Calculated properties

With PBEsol, we obtain for BaScSe2 (R-3m, #166) a N(E) within ~0.2 eV of E_F of 0.477 states/eV per atom, a Fermi velocity averaged over the Fermi surface of 4.985 10⁵ m/s, a G_H of 35.38 GPa, a polycrystalline Young's modulus (Hill) of 89.06 GPa, a C11 of 98.33 GPa and a C12 of 28.71 GPa.